DFT results

According to ωB97M-V//ωB97X-D3(BJ), gaseous Cr(CO)4(NMe3) (name: tetracarbonyl(trimethylamine)chromium) has a chromium 3d content of the orbital vacated by vertical electron removal of 68 %, an oxygen 2p content of the orbital vacated by vertical electron removal of 16 %, a carbon 2p content of the orbital vacated by vertical electron removal of 12 % and an rms radius of the hole orbital for vertical ionization of 1.6 Å.